{"compound": "MgZnLa4N4", "space_group": "Cmmm", "method": "WC", "remark": "doubtful: the cell and its end members may not have kept one structure", "MgLa2N2–ZnLa2N2 mixing energy (I4/mmm endmembers as reference) [meV/atom]": 11.10}